Crystal  Symmetry  Case  Functional  Remark  Result
PbMnO₄  Pbcn  -  r2SCAN+U  -  bulk elastic modulus 177 GPa
Na₂AgSb (100) surface  Cmcm  -  r2SCAN  -  γ_surf 0.34 J/m²
VSiSe₃  R3̄  -  r2SCAN+rVV10  -  energy per unit area required to peel a layer from the bulk 19.8 meV/Å^2
GeSi₂  Pbam  -  the study of doping limits (r2SCAN+rVV10, against HSE06's band edges)  -  p-type doping limit above the VBM -0.81 eV; upper limit of the Fermi level under n-type doping, measured down from the CBM -0.55 eV
W₇S₂₂  P1  -  r2SCAN+rVV10  -  net spin moment 0.00 μ_B/atom
PtZn3  Pm-3n  (111) surface  r2SCAN  -  γ_surf 1.33 J/m²
Mg3Mn2(CN2)5  C2/m  -  r2SCAN+rVV10  -  computed E_g 2.31 eV
Pa₃HfCu₂Au₆  P6/mmm  -  r2SCAN  the magnetic order is undecided  net spin moment 0.27 μ_B/atom